Simulation summary

fluorinated bixbyite In₂O₃(111) at a coverage of 10.1 F atoms nm⁻², surface In atom (bonded to 4 F and 2 O; 1.3 Å below the surface's top heavy atom) by r2SCAN+rVV10 (remark: one of several forms of this termination) → shortest In-F bond distance 2.07 Å, longest In–F bond length 2.35 Å, shortest In-O bond distance 2.10 Å, longest In–O bond length 2.13 Å